Calculated properties

According to r²SCAN, Pt5Zn2Ga in Pbam has a states at the Fermi level per eV per atom of its element (Pt 5d) of 0.47, a states at the Fermi level per eV per atom of its element (Zn 3d) of 0.011, a states at the Fermi level per eV per atom of its element (Ga 4s) of 0.035 and a states at the Fermi level per eV per atom of its element (Ga 4p) of 0.27. At the r2SCAN+rVV10 shifted to the HSE06 gap level, Rb2Sc2TiS6 in C2/m shows a refractive index at 589 nm (perpendicular to the ab plane) of 2.41, a refractive index at 589 nm (along a) of 2.95 and a refractive index at 589 nm (along b) of 2.97. According to r²SCAN, CaSc2PaS6 in R3 has a distance to the next valence band of its spin of 1.89 eV and a distance to the valence top of the other spin of 1.88 eV. At the r²SCAN level, ZrPdIn in P63/mmc shows an interband ε2 (0.5 eV) of 43, an interband ε2 (0.75 eV) of 28, an interband ε2 (1 eV) of 27, an interband ε2 (1.25 eV) of 30, an interband ε2 (1.5 eV) of 25 and an interband ε2 (2 eV) of 21. According to r²SCAN, HfVMn4 in R3m has a states at Fermi level with spin-orbit coupling of 0.76 per eV per atom and a cohesive energy with spin-orbit coupling of 3.97 eV/atom. According to r²SCAN, caesium sulfamate (CsNH2SO3) in Pnma has a hole mass (along a) of 31 m_e and a hole mass (along b) of 36 m_e. According to r²SCAN, Mo2Ru5SiB2 in P4/mbm has a permittivity at 633 nm (ε1) of 6.8 and a permittivity at 633 nm (ε2) of 32. At the r2SCAN shifted to the HSE06 gap level, Na2In2TeS6 in C2/m shows a refractive index at long wavelengths of 2.75, an electronic permittivity of 7.57, a refractive index at 589 nm of 3.15, a birefringence at long wavelengths of 0.289, a birefringence at 589 nm of 0.472 and an onset of direct absorption at 1 per μm of 2.64 eV. According to r²SCAN, CsTmO2 in R-3m has an electron mass (in the ab plane) of 0.37 m_e and an electron mass (along c) of 0.94 m_e. At the r²SCAN level, NaCuO2 in C2/m shows a mean electron effective mass of 0.92 electron masses. According to r²SCAN, YWB3 in P21/m has a permittivity at 633 nm (ε1) of 2.1 and a permittivity at 633 nm (ε2) of 17. At the r²SCAN level, Ni7Ge4 in P-6m2 shows a colour CIELAB (L*) of 74, a colour CIELAB (a*) of 0.00, a colour CIELAB (b*) of 7 and a colour CIELAB (C*) of 7.